Simulation summary

| Crystal | Case | Method | Remark | Result |
|---|---|---|---|---|
| gaseous Rh(SiH3)(CO)4⁺ | doublet, cation of: tetracarbonyl(silyl)rhodium | ωB97X-D3(BJ) | - | zero-point vibrational energy 1.575 eV |
| gaseous ReS2⁺ | triplet, cation of: rhenium disulfide | ωB97X-D3(BJ) | a ground state's spin is unsure | zero-point vibrational energy 0.089 eV |
| gaseous TeHEt⁻ | doublet, in loosely held pieces, anion of: ethylhydridotellurium | ωB97X-D3(BJ) | - | zero-point vibrational energy 1.775 eV |
| gaseous MoF5(NHtBu)⁻ | doublet, anion of: (tert-butylamido)pentafluoromolybdenum | ωB97X-D3(BJ) | - | zero-point vibrational energy 4.068 eV |
| gaseous Co(CO)2(NO)(NH3)⁻ | doublet, anion of: amminedicarbonyl(nitrosyl)cobalt | ωB97X-D3(BJ) | the ion is at best metastable | zero-point vibrational energy 1.602 eV |
| gaseous SiH3(iPr)⁺ | doublet, cation of: isopropylsilane | ωB97X-D3(BJ) | - | zero-point vibrational energy 3.156 eV |
| gaseous AlI⁻ | doublet, anion of: aluminium monoiodide | ωB97X-D3(BJ) | - | zero-point vibrational energy 0.015 eV; harm. freq. 244 cm^-1 |
| gaseous W(NH2)⁻ | quintet, anion of: amidotungsten | ωB97X-D3(BJ) | - | zero-point vibrational energy 0.624 eV |